Computed values

crystal	system	theory	remark	E_seg at the most stable segregation site, relative to an interstitial site in bulk Si (negative if bound) [eV]
interstitial As at the Σ5 (310)[001] symmetric tilt grain boundary in diamond-cubic Si	in charge state 0, with 0.94 nm² of boundary area per solute atom	DFT-PBEsol	not checked against measurements	-1.30